NbMo3S4Se4 (Pmm2), neutral Mo vacancy (site 1 of 3), 24-atom cell, from the pure elements | rev-vdW-DF2 (remark: doubtful: it includes the strain energy of another functional's geometry) | defect formation energy 5.4 eV
Ag11CuSn3Sb (Pmm2, no. 25), neutral V_Sn (next to 12 Ag), 32-atom simulation cell, with respect to the elemental phases | rev-vdW-DF2 (remark: doubtful: it includes the strain energy of another functional's geometry) | defect formation energy 1.3 eV
In4Al4As5Sb3 (Cm, no. 8), neutral Sb_In (site 3 of 4), 32-atom simulation cell, with respect to the elemental phases | HSE06 (remark: doubtful: it includes the strain energy of another functional's geometry) | defect formation energy 2.1 eV
In5GaP3As3 (Cm, no. 8), neutral Ga_P (site 1 of 3), 36-atom simulation cell, with respect to the elemental phases | HSE06 (remark: doubtful: it includes the strain energy of another functional's geometry) | defect formation energy 2.7 eV
W2Mo13 (P-1, no. 2), neutral V_W, supercell of 30 atoms, under molybdenum-rich conditions | PET-OMAD-S (machine-learned potential) | defect formation energy 3.1 eV
Y6ScAlN8 (P2/m, no. 10), neutral Sc_i, 32-atom simulation cell, with respect to the elemental phases | PET-MAD-S 1.6 (machine-learned potential) | defect formation energy 0.0 eV
NbPd5Al (P4/mmm, no. 123), neutral V_Al, 28-atom simulation cell, with respect to the elemental phases | PBEsol | defect formation energy 2.7 eV
CaInAlS4 (Cmcm), neutral Ca-on-In antisite, 28-atom cell, from the pure elements | rev-vdW-DF2 (remark: doubtful: it includes the strain energy of another functional's geometry) | defect formation energy -1.7 eV
WMo2Al (P42/mmc, no. 131), neutral V_Mo, 32-atom simulation cell, with respect to the elemental phases | HSE06 (remark: doubtful: it includes the strain energy of another functional's geometry) | defect formation energy 4.1 eV
InGaAl2P4 (I-4), neutral P interstitial, 32-atom cell, from the pure elements | PBEsol | defect formation energy 3.1 eV
Ag5Al7 (P2/m, no. 10), neutral V_Ag (next to 6 Ag and 6 Al), supercell of 24 atoms, under aluminum-rich conditions | PBEsol | defect formation energy 0.7 eV
Ni4AuGa3 (P4/mmm, no. 123), neutral Ni_Ga (site 2 of 3), 32-atom simulation cell, with respect to the elemental phases | r2SCAN+rVV10 (remark: doubtful: it includes the strain energy of another functional's geometry) | defect formation energy 1.1 eV
V6WSi (Pm-3), neutral Si vacancy, 32-atom cell, from the pure elements | MACE-MPA-0 (machine-learned potential) | defect formation energy 4.7 eV
Sr2Ir3AgGa4 (P-4m2, no. 115), neutral V_Ir (4-fold site), 30-atom simulation cell, with respect to the elemental phases | r2SCAN | defect formation energy 1.1 eV
Ta2CN (P-6m2), neutral C-on-N antisite, 32-atom cell, from the pure elements | HSE06 (remark: doubtful: it includes the strain energy of another functional's geometry) | defect formation energy 2.0 eV
Ba4SrTe5 (R-3m, no. 166), neutral Sr_Ba (site 2 of 2), 30-atom simulation cell, with respect to the elemental phases | r2SCAN+SOC (remark: doubtful: it includes the strain energy of another functional's geometry) | defect formation energy 0.2 eV